compound  symmetry  method  result
BaRuZn2Ge  P4/mmm  r2SCAN meta-GGA  worst-axis ρ$_{0λ}$ 31.5 ×10⁻¹⁶ Ω m²
PtRhNiV  I$\bar{4}$m2, no. 119  r2SCAN meta-GGA  worst-axis ρ$_{0λ}$ 11.5 ×10⁻¹⁶ Ω m²
Cu$_2$Mg$_6$La  P4/mmm, no. 123  r2SCAN meta-GGA  worst-axis ρ$_{0λ}$ 16.3 ×10⁻¹⁶ Ω m²
RhZnGe  P4/nmm  r2SCAN meta-GGA  worst-axis ρ$_{0λ}$ 21.2 ×10⁻¹⁶ Ω m²
CuV  P2$_1$/m, no. 11  r2SCAN meta-GGA  worst-axis ρ$_{0λ}$ 19.7 ×10⁻¹⁶ Ω m²
Ni$_9$Ge$_4$B$_2$  I$\bar{4}$2m, no. 121  r2SCAN meta-GGA  worst-axis ρ$_{0λ}$ 31.1 ×10⁻¹⁶ Ω m²
Pd$_3$SrSb  Imma, no. 74  r2SCAN meta-GGA  worst-axis ρ$_{0λ}$ 29.5 ×10⁻¹⁶ Ω m²
Ga$_2$AuPtSr  P4/nmm, no. 129  r2SCAN meta-GGA  worst-axis ρ$_{0λ}$ 25.2 ×10⁻¹⁶ Ω m²
tetragonal strontium disilicide  -  r2SCAN meta-GGA  worst-axis ρ$_{0λ}$ 35.1 ×10⁻¹⁶ Ω m²
GaAuSr$_4$  P4/mmm, no. 123  r2SCAN+rVV10  worst-axis ρ$_{0λ}$ 63.3 ×10⁻¹⁶ Ω m²
CaRu2B2  I4/mmm  r2SCAN meta-GGA  worst-axis ρ$_{0λ}$ 67.2 ×10⁻¹⁶ Ω m²
TaTi$_2$HfN$_4$  P2/m, no. 10  r2SCAN meta-GGA  worst-axis ρ$_{0λ}$ 7.35 ×10⁻¹⁶ Ω m²
SnAgZr  P6$_3$mc, no. 186  r2SCAN meta-GGA  worst-axis ρ$_{0λ}$ 67.9 ×10⁻¹⁶ Ω m²
GaIn$_2$Pt$_2$PdZr$_3$  Amm2, no. 38  r2SCAN meta-GGA  worst-axis ρ$_{0λ}$ 329 ×10⁻¹⁶ Ω m²
SnInPd  Fmmm, no. 69  r2SCAN meta-GGA  worst-axis ρ$_{0λ}$ 14.2 ×10⁻¹⁶ Ω m²
AuIrTi$_2$  P4/mmm, no. 123  r2SCAN meta-GGA  worst-axis ρ$_{0λ}$ 24.1 ×10⁻¹⁶ Ω m²
AgLaSi  P6$_3$mc, no. 186  r2SCAN meta-GGA  worst-axis ρ$_{0λ}$ 192 ×10⁻¹⁶ Ω m²
MnHf$_3$Sc$_3$Sb$_2$  P$\bar{6}$2m, no. 189  r2SCAN meta-GGA  worst-axis ρ$_{0λ}$ 41.6 ×10⁻¹⁶ Ω m²; transport spin polarization P$_t$ 32 %
In$_3$Pt$_2$PdY$_3$  P$\bar{6}$2m, no. 189  r2SCAN meta-GGA  worst-axis ρ$_{0λ}$ 23.7 ×10⁻¹⁶ Ω m²
BaC$_6$  P6$_3$/mmc, no. 194  r2SCAN meta-GGA  worst-axis ρ$_{0λ}$ 40.5 ×10⁻¹⁶ Ω m²
Bi$_3$PdBa$_2$  Pmm2, no. 25  r2SCAN+rVV10  worst-axis ρ$_{0λ}$ 49.5 ×10⁻¹⁶ Ω m²
Ga$_5$CuZr  P4/mmm, no. 123  r2SCAN meta-GGA  worst-axis ρ$_{0λ}$ 13.7 ×10⁻¹⁶ Ω m²
RuCoSe$_2$  P$\bar{4}$m2, no. 115  r2SCAN+rVV10  worst-axis ρ$_{0λ}$ 159 ×10⁻¹⁶ Ω m²
Sn$_4$In$_7$Ba$_3$  C2/m, no. 12  r2SCAN meta-GGA  worst-axis ρ$_{0λ}$ 36.5 ×10⁻¹⁶ Ω m²